isolated slab with 8 metal-atom layers built from bulk ferroelectric Pca21 HfO2 in the (100) orientation, polar axis: c, adsorbates: none by r2SCAN on r2SCAN+rVV10 geometries (remark: not checked against measurements) → surface energy (mean of both faces) 1.71 J/m², energy relative to the bulk monoclinic (P21/c) phase 398.5 meV per cation, energy of the crystal that it was cut from relative to the bulk monoclinic (P21/c) phase 61.7 meV per cation, magnitude of the difference between its faces' vacuum levels 0.00 eV
wurtzite AlN doped with 8.33% B on the cation sites, (0001) film, in-plane biaxial strain -1%, a single quasi-random Al44B4N48 configuration by LDA (remark: not checked against measurements) → lattice constant a 3.015 Å, lattice constant c 4.905 Å
non-crystalline Si3N4 with 4.3 surface NH2 and 4.3 surface NH per square nanometer, ethanol adsorbed, lateral cell area: 1.16 nm² by transition-state theory on HSE06-D3(BJ)//r2SCAN+rVV10 (remark: not checked against measurements; one patch of a glass that a learned potential made; the slab has a lower form) → Arrhenius activation energy of molecular desorption (250 °C) 0.77 eV, log10 of the rate constant of molecular desorption in s⁻¹ (150 °C) 7.4, log10 of the rate constant of molecular desorption in s⁻¹ (250 °C) 9.1, log10 of the rate constant of molecular desorption in s⁻¹ (350 °C) 10.3, log10 of the rate constant of molecular desorption in s⁻¹ (450 °C) 11.2
GeRhY (Pnma), r2SCAN-optimized geometry with lattice parameters b < a < c by r2SCAN + SOC → mean Fermi velocity 4.19 ×10⁵ m/s
Zn solute at the Σ9(221)[1-10] STGB in bcc Mo, site of lowest segregation energy, one solute atom per 0.89 nm² by r²SCAN → shortest Zn-Mo distance from the solute 2.44 Å, Bader charge of the Zn solute -0.44 e, Voronoi volume of the Zn solute 14.6 Å³
the gas-phase reaction BMe2(OMe) → BMe(OMe) + Me by a collision-limit estimate on CCSD(T)//PBE0-D3(BJ) (remark: not checked against measurements) → log10 of an upper bound on the high-pressure rate constant in s⁻¹ (200 °C) -28.3, log10 of an upper bound on the high-pressure rate constant in s⁻¹ (300 °C) -20.1, log10 of an upper bound on the high-pressure rate constant in s⁻¹ (400 °C) -14.4
Co substituting for Si at the coincidence interface of Si-terminated CoSi2(111) with N-terminated wurtzite AlN(000-1), antisite replacing Si, d = 2.4 Å from the interface plane, antisite density 1/1.10 nm⁻², coincidence cell 9:13, twist 13.9°, ε(AlN) = 0.7%, 0.7% by r²SCAN (remark: not checked against measurements; an idealized interface, with no sites tried inside the AlN) → segregation energy from a substitutional site in bulk CoSi2 (negative if bound) -0.63 eV
CH3N(ads) → CH2N(ads) + H(ads) on the Ru(10-15) surface by rev-vdW-DF2 (remark: not checked against measurements) → reaction energy (each species adsorbed separately) -0.24 eV
the reaction Ti(NH3)F2* → Ti(NH2)(HF)F* on N/Ti-terminated TiN(100) by optB88-vdW//rev-vdW-DF2 (remark: the same calculation in rev-vdW-DF2 missed its lab check; probably too high; only an estimate, as no saddle converged) → activation barrier from the adsorbed reactant 2.25 eV
Al interstitial in a-NbN, initially placed in the largest voids and relaxed, averaged over sites by r²SCAN (remark: not checked against measurements; a learned potential made the glass; the glass settled further at some sites) → solution energy (against bulk Al) -0.11 eV
amorphous phase of In-Ga-Zn-O with 5:1:6 cation stoichiometry, O atom (neighbours Zn at 1.91 Å (which has 4 O), Zn at 1.92 Å (3 O), In at 2.07 Å (5 O); 2.58 Å from the defect) at interstitial H (charge 0; as H on metal; nearest metals Zn at 1.7 Å, Zn at 1.8 Å, Ga at 2.9 Å, In at 3.0 Å and Zn at 3.1 Å) by HSE06 on r2SCAN geometries (remark: a learned potential made the glass; the structure isn't a minimum in HSE06; this form is never the stable one in HSE06) → net s spin on the atom (in its PAW sphere) 0.003 electrons, net p spin on the atom (in its PAW sphere) 0.124 electrons
otherwise clean Si(001)-2×1, reaction SiH2Cl* → SiHCl* + H* (decomposition of an adsorbed fragment; the group's H moves to a surface Si atom that is three or more bonds from its site, and its Si atom bonds to a surface Si atom that is two bonds from its site) at the two atoms of one dimer (Si-SiH2Cl and Ge-Cl), 2.36 nm² cell by r2SCAN+rVV10 (remark: this method missed its lab check on barriers; a bare dimer is flat rather than buckled in some state; a spin crossing wasn't calculated; its electronic state is in doubt) → activation barrier 0.88 eV, reverse barrier 1.54 eV